## 2H-WSe2 (P63/mmc) with Os on 4.17% of the W sites (6.7×10²⁰ cm⁻³), bulk layered crystal, periodic array of neutral dopants, at the undoped r2SCAN+rVV10 lattice, a competing form, site symmetry -6m2
r²SCAN+rVV10 results
remark: not checked against measurements
ΔE relative to the preferred form with site symmetry mm2: 0.37 eV
mean NN distance d_NN of Os: 2.503 angstrom
Os off-centering distance: 0.00 angstrom
mag. moment/dopant: 1.84 μB

## osmium-doped 2H-MoSe2 (P63/mmc) at a doping level of 6.7×10²⁰ atoms/cm³ (4.17% Mo-site substitution), bulk layered crystal, periodic array of neutral dopants, at the undoped r2SCAN+rVV10 lattice, a competing form, site symmetry -6m2
r²SCAN+rVV10 results
remark: not checked against measurements
ΔE relative to the preferred form with site symmetry mm2: 0.29 eV
mean NN distance d_NN of Os: 2.500 angstrom
Os off-centering distance: 0.00 angstrom
mag. moment/dopant: 1.85 μB

## heavily oxygen-doped GaAlAs2 (P-4m2) with 6.25% arsenic-site substitution (1.4×10²¹ cm⁻³), ordered alloy, periodic array of neutral dopants, at the undoped r2SCAN lattice, a competing form, site symmetry m
DFT-r2SCAN results
remark: not checked against measurements
ΔE relative to the preferred form with site symmetry mm2: -0.02 eV
mean NN distance d_NN of O: 2.445 angstrom
min. NN distance of O: 1.744 angstrom
d_max(O–NN): 3.258 angstrom
O off-centering distance: 0.83 angstrom
mag. moment/dopant: 0.95 μB